Computed values

| crystal | symmetry | method | heat of formation [eV atom⁻¹] |
|---|---|---|---|
| FeNiSi | P6_3/mmc, hexagonal | r²SCAN | -0.35 |